Simulation summary

Formula & System & Functional & Remark & Result & lab value \\
\hline
gaseous ZrH2 & name: zirconium dihydride & ωB97M-V//ωB97X-D3(BJ) & - & Zr 5s character of the orbital vacated on vertical ionization 48 %; Zr 4d character of the orbital vacated on vertical ionization 47 %; fraction of the vertically ionized orbital outside the occupied free-atom shells 5 %; √⟨r²⟩ of the orbital emptied upon vertical ionization 1.8 angstrom & - \\
antiparallel bilayer SnSe$_{2}$ sliding from AbC AcB to AbC BaC stacking & stacking sequence read from the bottom up, capital letters denote anions & r2SCAN+rVV10 & this method missed its lab check & shear domain-wall width w from the Frenkel-Kontorova (FK) model 3.60 nm & - \\
the reaction Co(CH3C(O)CHC(CH2)O)* → Co* + CH3C(O)CHC(CH2)O* on Al/Co-terminated CoAl(110) & - & rev-vdW-DF2 & the saddle has no imaginary mode on a rigid slab; the program warned about an electronic state & length of the breaking Co-O bond in the transition state 2.30 angstrom; net Bader charge of the adsorbate at the transition state -2.12 e; ZPE correction to E$_{a}$,fwd -0.04 eV & - \\
amorphous multicomponent oxide with In, Ga and Zn cations in a mole ratio of 2:2:1 & Ga atom (bonded to 4 O at 1.83 to 1.93 Å), defect-free, melt-quenched sample 8 & LAK on r2SCAN geometries & such values missed their lab check; a learned potential made the glass & C_Q(⁷¹Ga) 12.2 MHz & - \\
V_O defect in the TiN(001)–a-HfO$_{2}$–TiN(001) sandwich & interface #1, 9.2 Å from the electrode's outermost atomic layer, in amorphous HfO$_{2}$, CN = 3 (Hf), 8.6×10¹³/cm² & DFT (r2SCAN) & one site in one model; includes a wider rearrangement of the stack; a lone defect's would differ; not checked against measurements & defect formation energy for electrons exchanged with the electrode Fermi level, with respect to O$_{2}$ molecules 6.09 eV; ΔE(O at this site → O interstitial inside the metal electrode), negative if downhill 7.68 eV; scavenging energy for moving this site's O into an existing N vacancy in the electrode (negative = favourable) 1.46 eV; interface segregation energy of O from this site, nearer interface (negative if favourable) 1.91 eV & - \\
V_O in a-InGaZnO$_{4}$ (cooling rate 270 K/ps) & E$_{F}$ at the CBM, referenced to ½O$_{2}$ & hybrid DFT (HSE06) & a learned potential made the glass; not checked against measurements & standard deviation over samples of the formation energy at the most stable site, charge +2 0.26 eV; standard deviation over samples of the formation energy at the most stable site, charge 0 0.23 eV & - \\
gas-phase dissociative electron attachment e⁻ + TaF5(NCMe) → TaF5⁻ + MeCN & NCMe: acetonitrile & B2GP-PLYP-D3(BJ)//ωB97X-D3(BJ) & not checked against measurements & 0 K thermochemical limit for the reaction -0.06 eV & - \\
clean Ru(0001) surface & band of the Al-Cl stretch of Cl bonded to Al and Ru (one mode per cell) at the reacting site after the step AlCl3 → AlCl2* + Cl*, slab model with a cell area of 1.0 nm² & r2SCAN+rVV10 & the product may have lower forms & average bond length for the stretching mode 2.260 angstrom; longitudinal Cartesian force constant between the bonded atoms 5.6 eV/Å²; contribution of the assigned motion to the band 67 % & - \\
elementary step Mo(NH$_{2}$)F$_{6}$* → Mo(HF)(NH)F$_{5}$* on β-Mo$_{2}$N(001) with Mo/N termination & - & RPBE//rev-vdW-DF2 & only an estimate, as no saddle converged & activation energy (E$_{a}$) relative to the adsorbed reactant state 1.20 eV & - \\
an O vacancy near the interface of Al2O3 on cation-terminated In0.5Ga0.5As(001) & 2.0 Å into the amorphous Al2O3 from interface 1, the upper cation-terminated (001) face of In0.5Ga0.5As against Al2O3, total charge +1, reaction: H in the O vacancy → the vacancy + H on a nearby anion & DFT (r2SCAN) & one path at one site in one model; the reactants have a lower arrangement; not checked against measurements & forward activation energy 0.69 eV & - \\
heavily iodine-doped ZnO (P63mc, 2.78% of the oxygen replaced, 1.2×10²¹ dopant atoms/cm³) & non-SOC calculation, ordered array of neutral impurities, host at its undoped r2SCAN lattice constants & DFT (r2SCAN) & not checked against measurements & electron Fermi energy (E$_{F}$ − E$_{c}$) with the donors replaced by host atoms and their electrons compensated by jellium 1.222 eV & - \\
GaN & Ag-on-Ga substitution, net magnetization 3 μB (q = +1), 2 μB (q = 0) & DFT (r2SCAN) & such energies were too low in their lab check & vertical emission energy for radiative capture of an electron by the defect in charge state +1 1.75 eV; vertical valence-band-to-defect transition energy, initial charge +1 0.62 eV & - \\
N(CH$_{3}$)$_{2}$ adlayer on the Si/Ti-terminated C54-TiSi$_{2}$(131) surface (a < b < c) & periodic surface cell of 1.11 square nanometres & optB88-vdW//rev-vdW-DF2 & not checked against measurements; the surface itself rearranges; a forced packing, past saturation & ΔE$_{f}$ per adsorbate at θ = 7.2 nm⁻² (ref. CH$_{4}$(g), NH$_{3}$(g), H$_{2}$(g)) 2.10 eV & - \\
3-layer WSe$_{2}$ with AbA BcB CbC stacking & stacking sequence read from the bottom up, capital letters denote anions & HSE06 on r2SCAN+rVV10 geometries & not checked against measurements & site-averaged electrostatic potential difference φ_2 − φ_1 (layers indexed bottom to top) -36.5 mV; site-averaged electrostatic potential difference φ_3 − φ_2 (layers indexed bottom to top) -7.7 mV & - \\
gas-phase reaction SiH2(NHtBu)2 + H2O → SiH(NHtBu)2(OH) + H2 & - & transition-state theory on ωB97M-V//PBE0-D3(BJ) & not checked against measurements; the barrier from the reactants' complex may be much higher & decadic logarithm of the rate per molecule (s⁻¹) at T = 200 °C with 100 Pa of the co-reactant -11.6; decadic logarithm of the rate per molecule (s⁻¹) at T = 300 °C with 100 Pa of the co-reactant -9.3; decadic logarithm of the rate per molecule (s⁻¹) at T = 400 °C with 100 Pa of the co-reactant -7.6 & - \\
gas-phase reaction MoCl6 + H2O → MoCl5(OH) + HCl & - & transition-state theory on PBE0-D3(BJ) & not checked against measurements; the barrier from the reactants' complex may be much higher & decadic logarithm of the rate per molecule (s⁻¹) at T = 200 °C with 100 Pa of the co-reactant -4.5; decadic logarithm of the rate per molecule (s⁻¹) at T = 300 °C with 100 Pa of the co-reactant -3.1; decadic logarithm of the rate per molecule (s⁻¹) at T = 400 °C with 100 Pa of the co-reactant -2.1 & - \\
Si & Ta in an interstitial position, charge-state-specific ground-state geometry & DD-r2SCAN & the spin is unsure & E(2+/1+) - E$_{VBM}$ 0.23 eV; pressure coefficient of ε(+2/+1) − E$_{V}$ -15 meV/GPa; pressure coefficient of the (+2/+1) transition level relative to the conduction band, as depth below the CBM -2 meV/GPa & Si (Fd-3m): defect level above the valence band = 0.19 eV (single crystal, for Ta, double donor, interstitial Ta, DLTS) \\
amorphous multicomponent oxide with In, Ga and Zn cations in a mole ratio of 1:3:2 & Ga atom (bonded to 4 O; 3.83 Å from the defect) at interstitial H (charge -1; as H on metal; nearest metals Ga at 1.6 Å, Ga at 2.5 Å, Zn at 2.8 Å, Zn at 2.9 Å and Zn at 3.4 Å) & DFT (r2SCAN) & such values missed their lab check; a learned potential made the glass; usually not the lowest form at this charge; includes a lasting rearrangement of the glass & C_Q(⁷¹Ga) -12.1 MHz; EFG tensor asymmetry 0.72 & - \\
the gas-phase dissociative electron attachment e⁻ + ZrOCl2 → ZrOCl + Cl⁻ & - & r2SCAN-D4//ωB97X-D3(BJ) & not checked against measurements & 0 K thermochemical limit for the reaction 1.45 eV & - \\
β-Si$_{3}$N$_{4}$(0001) with 6.0 NH$_{2}$/nm² and 6.0 NH/nm² & band of the skeletal bend at N bonded to two C and Si (mixed with the skeletal bend at Si bonded to C and three N; one mode per cell) at the reacting site after the step N-H* + SiMe2(NMe2)2 → N-SiMe(NMe2)2* + CH4, slab model with a cell area of 1.5 nm² & r2SCAN+rVV10 & not checked against measurements; the product may have lower forms & integrated IR absorption intensity per cell, polarised along the surface normal 2.6 km/mol & - \\
amorphous multicomponent oxide with In, Ga and Zn cations in a mole ratio of 3:1:2 & O atom (of a hydroxyl; neighbours In at 2.12 Å (which has 5 O), In at 2.14 Å (5 O); H at 0.981 Å; 0.98 Å from the defect) at interstitial H (charge +1; as a hydroxyl; nearest metals In at 2.6 Å, In at 2.7 Å, In at 2.7 Å, Zn at 2.9 Å and Ga at 3.0 Å) & DFT (r2SCAN) & such values missed their lab check; a learned potential made the glass; the structure isn't a minimum in HSE06 & ¹⁷O quadrupole coupling constant (C_Q) 6.46 MHz; EFG tensor asymmetry 0.63 & - \\
MgO & Ba-on-Mg substitution, neutral charge state & DFT (r2SCAN) & - & interatomic separation r(Ba-O) for the 6 O atoms closest to Ba 2.37 angstrom; Ba–O bond-stretching stiffness for each of the 6 O atoms closest to Ba 8.3 eV/Å² & - \\
gaseous SiCl2(OiPr) & name: dichloro(isopropoxo)silicon & ωB97X-D3(BJ) & - & ZPE correction 2.807 eV & - \\
reaction of H$_{3}$PO$_{4}$ with Al(OH)$_{2}$(H$_{2}$O)–SbH$_{2}$ (model compound for AlSb) that cleaves the Al–Sb linkage in aqueous solution & 3 additional explicit water molecules, 1 M etchant, pathway in which the metal first binds the incoming group & ωB97M-V/SMD//B3LYP-D4 & this method missed its lab check; includes the metal's uptake of water; the metal may hold too few waters & ΔE$_{elec}$ of the product complex vs. separated reactants -167.7 kJ mol⁻¹ & - \\
porous OSG (SiCOH) with CH3/Si = 2/3 (Si$_{27}$C$_{18}$O$_{45}$H$_{54}$ cell) & one Xe atom, one amorphous cell, at the diffusion path's bottleneck, nearest atom 2.54 Å from its center in the gas-free matrix, minimum penetrant–matrix distance Xe–H 2.84 Å & rev-vdW-DF2 on r2SCAN+rVV10 geometries & not checked against measurements; the glass is a bond-switching model & activation energy of permeability (peak of the lowest-barrier path across the glass, gas-phase reference) -0.03 eV; migration barrier from the lowest-energy site to the highest saddle point on the most favorable path through the glass 0.27 eV & - \\
Al(CH$_{3}$)$_{3}$F on Rh(111) & - & rev-vdW-DF2 & a bond is so stretched that an adsorbate may be little more than its pieces; a pose with a barely broken bond is lower; some starts fell apart, so it may be short-lived & q$_{Bader}$(ads) -0.25 e; work-function difference between the surface with and without the adsorbate, one adsorbate per 1.01 nm² -0.58 eV; upper end of the adsorbate's harmonic vibrational spectrum 3015 cm⁻¹ & - \\
w-Zn$_{0.67}$Mg$_{0.33}$O:Sr with Sr at 4.17% of cation sites & cell and ions relaxed to zero stress, single Zn$_{30}$Mg$_{16}$Sr$_{2}$O$_{48}$ SQS cell & DFT (PBEsol) & not checked against measurements & ε$_{11}$^S (static, ⊥ c) 8.05; ε$_{33}$^S (static) 9.24 & - \\
Te-site B in free-standing 2H-MoTe$_{2}$ single layer & - & hybrid DFT (HSE06) & a lower bound, as the guest's own compounds aren't counted; not checked against measurements & neutral-state formation energy at Mo-rich chemical potentials, with alpha-phase boron as the B source 2.06 eV; neutral-state formation energy at Te-rich chemical potentials, with alpha-phase boron as the B source 2.56 eV & - \\
4H-SiC & F-on-C substitution, 4H, hex. C site, net charge +3, 1E+20 defects/cc, excl. free-carrier scattering & r2SCAN + T-matrix and Boltzmann transport & this method missed its lab check on dopants that give free carriers; the defect's scattering is probably a little low; rough, as a distortion around the defect is nearly unstable & phonon thermal conductivity normal to the c-axis at 300 K 189 W/(m K); c-axis lattice thermal conductivity κ$_{L}$ at 300 K 162 W/(m K) & - \\
aqueous acid attack by H$_{3}$O⁺ on cluster-modeled InAs (InCl$_{2}$(H$_{2}$O)-AsH$_{2}$) with hydrolytic In-As bond rupture & hydrolysis reaction, 3 additional explicit waters, etchant concentration 1 mol/L & PBE0-D3(BJ)/SMD//B3LYP-D4 & this method missed its lab check; the vibrations don't confirm a saddle; includes the metal's uptake of water; the metal may hold too few waters & ΔG of TS2 vs. separated reactants (In–As cleavage, 25 °C) 53.4 kJ mol⁻¹ & - \\
gas-phase dissociation AlH2(SiMe3) → AlH(SiMe3) + H & - & B2GP-PLYP-D3(BJ)//ωB97X-D3(BJ) & not checked against measurements & BDE(0 K) 3.39 eV & - \\
anatase TiO$_{2}$(001) hydroxylated to 4.7 terminal OH groups/nm² & Ti atom (in Cl3Ti; bonded to 3 Cl, and to 2 O of the surface) of the adsorbed product of the step O-H* + TiCl4 → O-TiCl3* + HCl, adsorbed at an areal density of 0.78/nm² & PBEsol ΔSCF on r2SCAN+rVV10 geometries & its lab check passed, but had no case like this; the real surface's full reconstruction is left out; the product may have lower forms; less sure, as electrons probably drifted into a level that the hole pulls down; less sure for a transition metal in a compound & Ti 2p3/2 BE shift from the substrate signal -0.11 eV & - \\